Calculations on low-temperature monoclinic BaBiO<sub>3</sub> [P2<sub>1</sub>/c] with MACE-MPA-0 (machine-learned potential) yield a formation energy from the elements of -1.98 eV atom⁻¹.
With TPSS, we obtain for CoReS<sub>4</sub> [Cmmm] (remark: doubtful: it includes the strain energy of another functional's geometry) a formation energy from the elements of -0.13 eV atom⁻¹.
With hybrid DFT (HSE06), we obtain for MgLa<sub>2</sub>HfO<sub>6</sub> [R-3] a formation energy from the elements of -3.52 eV atom⁻¹.
With DFT (r2SCAN), we obtain for Ac<sub>2</sub>La<sub>4</sub>O<sub>8</sub>IBr [I4/mmm] a formation energy from the elements of -3.55 eV atom⁻¹.
With vdW-DF-cx, we obtain for Mo<sub>3</sub>Pt<sub>5</sub> [P4/mmm] (remark: doubtful: it includes the strain energy of another functional's geometry) a formation energy from the elements of -0.34 eV atom⁻¹.
With DFT-PBEsol, we obtain for In2AlAsSb2 [F222] a formation energy from the elements of 0.01 eV atom⁻¹.
With PET-OMat-S (machine-learned potential), we obtain for Y5Ga3N8 [C222] a formation energy from the elements of -1.00 eV atom⁻¹.
Calculations on InSbSTe<sub>2</sub> [Cm] with hybrid DFT (HSE06) (remark: doubtful: it includes the strain energy of another functional's geometry) yield a formation energy from the elements of 0.07 eV atom⁻¹.